Calculated properties

- InGaZnO4 in the amorphous phase, O atom (bonded to 2 In and 1 Zn; 3.18 Å from the defect) at interstitial H (charge -1; as a hydroxyl; nearest metals Zn at 2.4 Å, Ga at 2.7 Å, In at 2.8 Å, In at 2.9 Å and Zn at 3.3 Å): HSE06 on r2SCAN geometries (remark: such values missed their lab check; a learned potential made the glass; metals trap two of the electrons, and in HSE06 such forms are almost never as stable as charge +1; includes a lasting rearrangement of the glass) ¹⁷O quadrupole coupling constant (C_Q) 5.00 MHz